Within DD-RSH-CAM, Ge on Ga's site in luzonite Ga3AlAs4 [P-43m] (an ordered alloy) is found to have a nearest-neighbour Ge–As distance, charge state +1 of 2.45 Å, a displacement of Ge from the lattice site in charge state +1 of 0.00 Å, a nearest-neighbour Ge–As distance, charge state -1 of 2.47 Å and a displacement of Ge from the lattice site in charge state -1 of 1.41 Å.